Calculated properties

We ran PBEsol on r2SCAN geometries on an excess Ti atom in non-crystalline Cu$_{50}$Zr$_{50}$ (relaxed from the largest voids, site-averaged) (remark: the same calculation in r2SCAN missed its lab check; a learned potential made the glass; single hops understate the barrier to diffusion) and found that its barrier of the easiest single hop is 0.70 eV.

We ran RPBE on r2SCAN geometries on an excess Mg atom in non-crystalline TiB$_{2}$ (relaxed from the largest voids, site-averaged) (remark: the same calculation in r2SCAN missed its lab check; a learned potential made the glass; the glass settled further at some sites; other atoms move most in some hops; single hops understate the barrier to diffusion) and found that its barrier of the easiest single hop is 3.86 eV.

When an excess Bi atom in non-crystalline Hf$_{41}$Si$_{11}$N$_{48}$ (relaxed from the largest voids, site-averaged) is calculated with r2SCAN (remark: this method missed its lab check; a learned potential made the glass; single hops understate the barrier to diffusion), the barrier of the easiest single hop is 1.37 eV and the solution energy at the easiest hop's saddle (against bulk Bi) is 3.35 eV.

We ran r2SCAN on an extra B atom in amorphous TaB2 (relaxed from the largest voids, mean over sites) (remark: this method missed its lab check; a learned potential made the glass; single hops understate the barrier to diffusion) and found that its barrier of the easiest single hop is 0.99 eV and its solution energy at the easiest hop's saddle (against bulk B) is 1.45 eV.